DFT results

Calculations on ScAlPb4Nb2O12 (Amm2, No. 38) with GGA-PBE (remark: doubtful: the cell and its end members may not have kept one structure) yield an energy of mixing from ScPb2NbO6 and AlPb2NbO6 in the Pmm2 structure of -6.641 meV/atom.